compound  space group  case  theory  remark  result
tetragonal (P42/nmc) HfO2 with Y on 12.5% of the cation sites and compensating vacancies on 3.12% of the O sites, with the dopants filling adjacent cation planes in turn, normal to the polar phase's a axis  -  variable-cell relaxation to zero stress, Hf28Y4O62 supercell  PBEsol  the same calculation in r2SCAN+rVV10 missed its lab check; the tetragonal cell is distorted, and is tetragonal only on average  mean static dielectric constant at fixed strain 30.6; minimum principal static dielectric constant (clamped, constant strain) 23.1; intermediate principal clamped static permittivity ε^S 30.0; highest principal component of the static clamped-strain permittivity 38.7
dication [Hg(H2O)6]²⁺ in water  -  six-coordinate octahedral, total spin 0  B3LYP-D4/C-PCM with no outer waters  -  highest harmonic vibrational frequency 3818 1/cm
bare anatase TiO2(101)  -  etch step NF3(g) → F (on 1 Ti) + F (on 2 Ti) + NF (on 1 O), which frees NOF (NF3 breaking its N-F bond), 1.16 nm² cell  transition-state theory on RPBE//r2SCAN+rVV10  not checked against measurements  log10 of the pseudo-first-order rate constant in s⁻¹ per free site, from the gas at 1 Torr and 25 °C -14.9; log10 of the pseudo-first-order rate constant in s⁻¹ per free site, from the gas at 1 Torr and 250 °C -7.8; log10 of the pseudo-first-order rate constant in s⁻¹ per free site, from the gas at 1 Torr and 600 °C -3.8
chlorine incorporated in place of oxygen in an amorphous InGaZnO4 network quenched at 270 kelvin per picosecond  -  O site, originally CN = 3 with r(O–Ga) = 1.82, 1.84 Å and r(O–In) = 2.31 Å  r²SCAN  a learned potential made the glass; not checked against measurements; one site in one model; may include the glass's own relaxation; includes a lasting rearrangement of the glass  E_CBM - E(+1/−1) -0.46 eV
gaseous Ga(C5Me5)Me2  -  name: dimethyl(pentamethylcyclopentadienyl)gallium  ωB97X-D3(BJ)  -  ZPE 8.026 eV
monoclinic HfO2  P21/c  W on Hf's site, charge 0, spin 1, about C1 symmetry, nucleus: O with 2 Hf at 2.04 to 2.11 Å and 1 W at 2.06 Å, 2.06 Å from the atom with the most spin  r2SCAN on HSE06 geometries  in a test radical the isotropic part was over 25% off the all-electron value  isotropic hyperfine interaction with the oxygen-17 nucleus -2.56 MHz; anisotropic part b of the ¹⁷O hyperfine interaction (A∥ = a_iso + 2b) -3.00 MHz
polar o-phase of HfO2 (Pca2_1) with Si substituting 3.12% of the cations and 3.12% of the O sites left vacant without charge compensation  -  stress-free boundary conditions, one quasirandom Hf31SiO62 simulation cell, whole-cell polarization switching that swaps polar and spacer layers  PBEsol  the same calculation in r2SCAN+rVV10 missed its lab check; real films switch at far lower fields  forward intrinsic coercive field (maximum-slope estimate from the switching path) 19.0 MV/cm; intrinsic coercive field for backward switching, from the steepest slope of the energy path 10.4 MV/cm
ScAl7N8  Cm  point defect P_Al, ordered alloy, Wyckoff position 2a, coordinated by 4 N at an average distance of 1.91 Å  r2SCAN with HSE06 band edges  a charge may not be stable  zero-phonon line for hole capture in charge state -1 4.34 eV; reorganisation energy λ for hole capture by a centre of charge -1 1.35 eV; average vibrational quantum for hole capture by a center of charge -1 52 meV; lower-bound estimate of the Huang–Rhys parameter S for hole trapping in charge state -1 25.8; classical barrier for nonradiative hole capture in charge state -1 1.66 eV; 300 K emission peak width (FWHM) for capture of a VBM hole by the -1 charge state 0.71 eV
the reaction SiFN(CH3)2* → N(CH3)2* + SiF* on Co/Si-terminated CoSi(100)  -  -  r2SCAN+rVV10//rev-vdW-DF2  not checked against measurements; the slab's lower magnetic state isn't used  reaction energy for separately adsorbed reactants and products 0.40 eV
ζ-Nb2O5  -  point defect Ru_i, optimal growth conditions for doping, Ru at 0 eV on a chemical-potential scale where the pure element is 0  r2SCAN with HSE06 band edges  a lower state may be missing; an unsure finite-size correction; not checked against measurements  formation energy at the VBM for charge state +6 -11.24 eV; formation energy at the VBM for charge state +5 -10.70 eV; formation energy at the VBM for charge state +4 -8.96 eV
hydroxylated m-ZrO2(-111) with 4.5 bridging OH/nm²  -  reaction O-H* + MoO2Cl2 → O-MoO2Cl* + HCl at a full inhibitor layer of butylphosphonic acid (bound by BuPO3H2 + OH* → PC4H10O3* + H2O; 4.5 per nm²), supercell area of 1.33 nm²  ωB97M-V//r2SCAN+rVV10  not checked against measurements; from a constrained structure, not a true saddle; the reference layer relaxed to a lower form  transition-state energy relative to the separated reactants 3.02 eV; transition-state energy relative to the adsorbed state 3.58 eV; shift of the transition-state energy by the inhibitor, inhibited less uninhibited surface, each at its best site 5.17 eV
YAl3N4  Cm  point defect Sb_Al, ordered alloy, lattice site 2a, coordination shell N ×4 at avg. 1.96 Å, best-case growth for forming this defect, Δμ(Sb) = 0 eV, Δμ(Al) = -2.23 eV w.r.t. the pure elements  r2SCAN with HSE06 band edges  the host itself is unstable; the chemical potentials are unsure; an unsure finite-size correction; not checked against measurements  formation energy at the VBM for charge state -4 16.32 eV
wurtzite GaN  P63mc  vacancy of N, charge +2, spin 1/2, about C3v symmetry, nucleus: N with 4 Ga at 1.90 to 1.97 Å, 1.9 Å from the atom with the most spin, mean of 3 alike  DD-PBE0 on HSE06 geometries  this charge is never the stable one  ¹⁴N Fermi contact hyperfine constant 4.47 MHz; axial part b of the ¹⁴N hyperfine interaction (A∥ = a_iso + 2b) 1.44 MHz; CQ(¹⁴N) 0.67 MHz; Voronoi spin population of the atom 0.027 electrons
reaction Ru(C2H5)Cp(CO)2* + O* → Ru(C2H4)Cp(CO)2* + OH* on Ru(0001) precovered with 5.0 O per nm²  -  A = 1.59 nm²  harmonic transition-state theory on RPBE//rev-vdW-DF2  may be too fast, as any rise to the separated fragments isn't counted  log₁₀(k1/s⁻¹), forward step, per site with θ = 1 for each adsorbed reactant, T = 200 °C -7.9; log₁₀(k1/s⁻¹), forward step, per site with θ = 1 for each adsorbed reactant, T = 300 °C -4.4; log₁₀(k1/s⁻¹), forward step, per site with θ = 1 for each adsorbed reactant, T = 400 °C -2.0
gaseous InH2(NHMe)  -  name: dihydrido(methylamido)indium  ωB97X-D3(BJ)  -  center-to-ligand In-H separation 1.709 Å; In–N interatomic distance 2.005 Å; hydrogen–indium–hydrogen angle 130 degrees; minimum H-In-N angle 114 degrees; maximum bond angle θ(H-In-N) 116 degrees
reaction Rh(acac)3* → Rh(CH3C(O)CHC(CH2)O)(acac)2* + H* on Rh(111) precovered with 5.1 H per nm²  -  1.57 nm² cell, acac: acetylacetonate  r2SCAN+rVV10//rev-vdW-DF2  the same calculation in rev-vdW-DF2 missed its lab check on clean surfaces' barriers; the slab's lower magnetic state isn't used  reaction barrier measured from the adsorbed reactant 0.38 eV; transition-state energy relative to that on the clean surface, both referenced to the gas phase 0.12 eV
wz-GaN:Be,Hf with 12.5% Be and 12.5% Hf as percentages of all cation sites  -  0 GPa, Ga36Be6Hf6N48 quasirandom supercell, single configuration  HSE06  not checked against measurements  static dielectric tensor component ε11 = ε22 at constant strain (3 ∥ c) 10.35; c-axis static dielectric constant, strain-clamped 13.53
bare NiAl(110)  -  surface Al atom (bonded to 6 Ni and 2 Al, and to Cl of the adsorbate; 0.2 Å above the adsorbate-free surface's top heavy atom; one of 2 alike) beside intact adsorbed AlMeCl2, coverage 1.08 per nm²  r2SCAN ΔSCF on r2SCAN+rVV10 geometries  its lab check passed, but had no case like this  ΔEB(Al 2p3/2) relative to the substrate line 0.46 eV; Al 2p3/2 initial-state shift vs. the substrate line 0.60 eV; final-state (screening) contribution to the Al 2p3/2 binding energy shift from the substrate line -0.14 eV
amorphous indium gallium zinc oxide with an atomic ratio of In:Ga:Zn = 2:1:2  -  Ga atom (bonded to 4 O at 1.81 to 1.91 Å), non-defective cell, melt-quench realization 1  r²SCAN  such values missed their lab check; a learned potential made the glass  ⁷¹Ga quadrupole coupling constant (C_Q) -14.4 MHz; quadrupole asymmetry parameter η 0.72
α-cristobalite SiO2(101) slab with 4.9 single Si–OH groups per square nanometer of surface  -  reaction O-SiH2I* + H → O-SiH2* + HI (ligand's removal by a hydrogen atom; following O-H* + SiH2I2 → O-SiH2I* + HI; the grafted Si is bonded to one O of the surface), simulation cell of area 1.63 nm²  HSE06-D3(BJ)//r2SCAN+rVV10  not checked against measurements; no other adsorption site was searched  reactant adsorption energy (negative if bound) 0.03 eV
thiophene adsorbed on bare cubic TaN(100), distorted  -  molecularly adsorbed at 0.65 per nm²  r2SCAN+rVV10  the thin slab distorts; the surface is metastable, as it has a lower form  E_def(surface) 0.90 eV; energy cost of distorting the adsorbate from its free geometry to its adsorbed geometry 2.54 eV; interaction energy between the distorted adsorbate and distorted surface -6.15 eV; E_ads,nl (nonlocal dispersion part of the adsorption energy) -0.60 eV
Ni substituting for one Si atom at a depth of 0.4 Å in Sc-terminated ScSi(010)  -  axes c < a < b  RPBE on rescaled rev-vdW-DF2 geometries  the same calculation in rev-vdW-DF2 missed its lab check on pure metals  E_sub (Ni replacing Si, vs. solid Si and FM solid Ni) 0.56 eV
the aqueous conversion of [Y(C2H5O7P2)(OH)(H2O)6]⁻ (dodecahedral, singlet, ligand bound by 1 phosphoryl O, protonated at alcohol O and phosphoryl O) to [Y(C2H5O7P2)(OH)(H2O)5]⁻ (square antiprismatic, singlet, ligand bound by 2 phosphoryl O, protonated at alcohol O and phosphoryl O)  -  balanced by liquid water; ligand, in any protonation state: 1-hydroxyethane-1,1-diphosphonate  ωB97M-V/SMD//B3LYP-D4 with no outer waters  not checked against measurements  ΔG°(25 °C) -13.0 kJ mol⁻¹
interstitial C segregated to the RuAl(110)/TiN(111) interface with Ti termination of the TiN  -  solute coverage 1 atom per 1.64 nm², 13:21 coincidence cell, 11.3° rotation, TiN strained 1.7% and -1.2%  RPBE  not checked against measurements; an idealized interface, with no sites tried inside the TiN  segregation energy for the energetically preferred site, interstitial solute in bulk RuAl as reference (negative = stable segregation) -1.63 eV